formula; symmetry; case; functional; remark; result
otherwise H-covered Si(001) with a (2×1) reconstruction; -; "reaction GeH3* + H* → GeH2* + H2(g) (elimination from an adsorbed fragment; the group's H leaves with the other site's H) at the two atoms of one dimer (Ge-GeH3 and Ge-H), surface cell area 2.36 nm²"; RPBE//r2SCAN+rVV10; "not checked against measurements; may be too high, as the path was followed without spin; the path's product lies well above the lowest"; "reverse barrier from the adsorbed products 0.02 eV; effective energy barrier including the desorption step (largest climb from any state to any later state) 1.84 eV"
gas-phase dissociation GeMe3(OAc)⁻ (in loosely held pieces) → GeMe2(OAc)⁻ + CH3; -; -; ωB97M-V//ωB97X-D3(BJ); "not checked against measurements; the ion is at best metastable"; D(0 K) 0.80 eV
hexagonal Si3Ti5; P63/mcm; Si_Ti, Ti site, Wyckoff position 4d; RPBE + defect scattering theory; "not checked against measurements; only the initial slope, as a whole at.% may add far less"; average residual resistivity per at.% over crystal directions, dilute limit 81.1 μΩ cm per at.%
clean Pt(111); -; MoCl5 adsorbed, lateral cell area 1.07 nm², under 10 Pa of gas; transition-state theory on r2SCAN+rVV10; "includes a change of the surface's moments; its electronic state is in doubt"; log10 of the equilibrium site occupancy (fraction of sites) by the intact molecule at 250 °C, neglecting reactions 0.0
In-Ga-Zn oxide (amorphous, 10:1:1 metal atomic ratio); -; "Zn atom (neighbours O at 1.91, 1.93, 1.98 and 2.03 Å; nearest metal In at 3.05 Å; 2.22 Å from the defect) at interstitial H (charge +1; as a hydroxyl; nearest metals Zn at 2.2 Å, In at 2.6 Å, In at 2.7 Å, In at 2.8 Å and In at 2.9 Å)"; DFT (r2SCAN); "not checked against measurements; a learned potential made the glass; without the cell's charged background, about 0.2 eV higher per unit of positive charge; with the core hole its sign may differ"; "Zn 1s XPS binding energy shift (initial-state approximation) referenced to the mean of all Zn sites in the defect-free film 0.11 eV; ΔE_B(Zn 1s, initial state) with respect to the same site in the defect-free cell 0.60 eV"
the reaction MoHOCl2* → MoOCl2* + H* on Mo(110); -; -; optB88-vdW//rev-vdW-DF2; "this method puts whole depositions too far uphill; a pose with a barely broken bond is lower"; reaction energy with each species adsorbed separately -0.16 eV
β-Si3N4(0001) surface terminated with 6.0 NH2 and 6.0 NH per nm²; -; "band of the symmetric N-H stretch of hydrogen-bonded NH2 bonded to Si (the lower in wavenumber of 2 such; 2 modes per cell) at the reacting site after the step N-MoF5* + NH3 → N-MoF4(NH2)* + HF (earlier: MoF6 binds at N-H and loses F as HF; one surface proton had also moved), 1.5 nm² supercell"; r2SCAN+rVV10; "such values missed their lab check in r2SCAN+rVV10; the product may have lower forms; rough for a hydrogen-bonded group"; anharmonic frequency (Morse estimate) 3312 cm⁻¹
tetragonal AlTi; P4/mmm; L10 structure, in tension along [001], other stresses relaxed; DFT (r2SCAN); "this method missed its lab check; in r2SCAN an instability sets in before the peak"; "ideal tensile strength (first maximum of the true stress) 31.0 GPa; σ_ideal/E 0.238"
amorphous In-Zn oxide (In:Zn = 1:5); -; "O atom (bonded to 1 In and 3 Zn; 2.75 Å from the defect) at an O vacancy holding two H (charge 0; as two H on metals; the missing O was bonded to 1 In and 3 Zn; nearest metals Zn at 2.0 Å, Zn at 2.1 Å, In at 2.4 Å, Zn at 2.6 Å and Zn at 2.6 Å)"; LAK on r2SCAN geometries; "such values missed their lab check; a learned potential made the glass"; ¹⁷O quadrupole coupling C_Q (eQV_zz/h) 2.75 MHz
Si3N4-covered Si(111); -; "Si atom (bonded to 4 N at 1.65 to 1.88 Å; 1.6 Å from the defect's centre; 1.5 Å into the amorphous Si3N4 from the interface) at an N dangling bond (backed by two Si) (charge -1; 0.8 Å into the amorphous Si3N4 from the interface) in a stack"; r2SCAN ΔSCF on HSE06 geometries; "atoms' shifts narrowly missed their lab check; one small model of the interface; the frozen core made Si's shifts 12% too large in test molecules"; Si 2p chemical shift relative to the same atom in the absence of the defect -1.13 eV
Si at the Σ13 (320)[001] symmetric tilt grain boundary in fcc Cu; -; area per solute atom of 0.69 nm²; DFT (r2SCAN); not checked against measurements; E(solute at its as-cleaved free-surface site) − E(solute on a substitutional site in bulk Cu) -0.35 eV
lone molybdenum adatom on a pseudomorphic Cu monolayer film on Rh(111); -; -; r2SCAN+rVV10; "not checked against measurements; the adatom is metastable, as it's lower once it enters or rearranges the surface; it may sink or react before it hops; it's partly embedded in the top layer; the slab's magnetism may be an artefact; the added element's arrangement is assumed"; hopping diffusion barrier E_hop along the lowest-barrier direction 0.605 eV
formation of Ta(NH)I* and HI* from Ta(NH)I2* and H* on the nitrogen-terminated (10-11) facet of ε-TaN; -; -; harmonic transition-state theory on RPBE//rev-vdW-DF2; no saddle, and the path may rise further; "log10 of the forward reaction rate per site in s⁻¹ at unit coverages and 200 °C -15.7; log10 of the forward reaction rate per site in s⁻¹ at unit coverages and 300 °C -10.8; log10 of the forward reaction rate per site in s⁻¹ at unit coverages and 400 °C -7.3; log10 k_b (s⁻¹ per site, unit coverages) at 300 °C 7.8"
ligand exchange [ZrCl2(OH)2(H2O)2] + Cl⁻ + H⁺ ⇌ [ZrCl3(OH)(H2O)2] + H2O in water; -; -; ωB97M-V/SMD//B3LYP-D4 with no outer waters and a literature proton hydration energy; not checked against measurements, and ωB97M-V/SMD's mean absolute error on binding constants is 8.1 log units; "log K at 25 °C 3.3; standard Gibbs energy of reaction (Δ_rG°) at 25 °C -18.8 kJ mol⁻¹"
reaction CH3OH* → CH3* + OH* on Ir(111) precovered with 1.9 (EtCp) per nm²; -; 1.61 nm² surface supercell; optB88-vdW//rev-vdW-DF2; "the same calculation in rev-vdW-DF2 missed its lab check on clean surfaces' barriers; it binds differently on the clean surface; the clean surface's cell may differ in width"; change in transition-state energy from the clean surface, with both energies relative to the gas -0.15 eV
glassy InGaZnO4; -; "O atom (bonded to 1 Ga and 2 Zn; 2.51 Å from the defect) at an O vacancy (charge +2; the missing O was bonded to 2 In and 2 Zn; nearest metals Zn at 2.1 Å, In at 2.3 Å, In at 2.4 Å, Zn at 2.6 Å and Ga at 3.2 Å)"; DFT (r2SCAN); "such values missed their lab check; a learned potential made the glass"; "¹⁷O quadrupole coupling C_Q (eQV_zz/h) 5.52 MHz; η (EFG) 0.23"
gaseous CF3NO; -; name: trifluoronitrosomethane; ωB97M-V without VV10//ωB97X-D3(BJ); -; "μ 0.23 D; mean static electronic polarisability 4.30 Å^3"
4H-CSi; -; C_i-Ga_Si, 4H polytype, charge -1, Cs symmetry, local vibrational mode: the highest of 2, mainly a stretch of C-C; DFT (r2SCAN); -; "vibrational frequency in the harmonic approximation 1580 cm⁻¹; harmonic vibrational wavenumber after ¹²C → ¹³C isotopic substitution of the defect's C 1550 cm⁻¹; harmonic wavenumber for ¹²C → ¹³C substitution at a site 1.34 Å from the C atom of the defect 1550 cm⁻¹"
Zr5Rh2In4; Pbam; r2SCAN structure, axes c < a < b; DFT (PBEsol); -; average carrier speed at the Fermi level 4.03 ×10⁵ m/s
reaction H2O + Si(OH)3(OS(O)2(OH)) → H2SO4 + Si(OH)4 in aqueous solution; -; undissociated species, c = 1 mol/L, pure H2O as implicit solvent only; r2SCAN-D4/SMD//B3LYP-D4; checked against only a few measurements; ΔG_rxn at 25 °C -15.1 kJ mol⁻¹
amorphous In-Ga-Zn oxide (In:Ga:Zn = 5:1:6); -; "O atom (bonded to 1 In, 1 Ga and 2 Zn; 3.32 Å from the defect) at an O vacancy holding two H (charge +2; as one H on metal and a hydroxyl; the missing O was bonded to 1 In and 3 Zn; nearest metals Zn at 1.8 Å, In at 2.0 Å, Zn at 2.4 Å, Zn at 2.4 Å and In at 3.6 Å)"; HSE06 on r2SCAN geometries; "such values missed their lab check; a learned potential made the glass; includes a lasting rearrangement of the glass"; ¹⁷O quadrupole coupling C_Q (eQV_zz/h) -3.28 MHz
hexagonal IrSnZr; P-62m; cell and coordinates from the r²SCAN meta-GGA; r2SCAN+SOC + Boltzmann transport with a constant mean free path; not checked against measurements; "three-axis average of the transverse orbital MR at a field-mean free path product of 100 T nm 0.64 %; three-axis average of the transverse orbital MR at a field-mean free path product of 1000 T nm 43 %; ordinary (orbital) longitudinal magnetoresistance averaged over three axes at a field–mean-free-path product of 100 T nm 0.15 %; ordinary (orbital) longitudinal magnetoresistance averaged over three axes at a field–mean-free-path product of 1000 T nm 5.7 %"
Li-Nb co-doped wurtzite GaN with 16.7% Li and 16.7% Nb on the cation sites; -; fully relaxed Ga32Li8Nb8N48 supercell, one special quasi-random structure; DFT (r2SCAN); "not checked against measurements; the gap is narrow, which makes responses unsure"; "static dielectric constant in the c-plane, strain-clamped 13.13; static dielectric constant parallel to c at constant strain, ε_∥^S 18.17"
monoclinic ordered In0.125Al0.875N; Cm; Ti_Al, ordered-alloy cell, site 4b, N coordination number 4, mean interatomic distance to these N atoms 1.90 Å; DD-RSH-CAM; "less sure for a partly filled d or f shell; a charge may not be stable; this method missed its lab check"; "charge-state transition level (0/−1) referenced to the VBM 5.19 eV; charge-state transition level (0/−1) under the CBM 0.04 eV"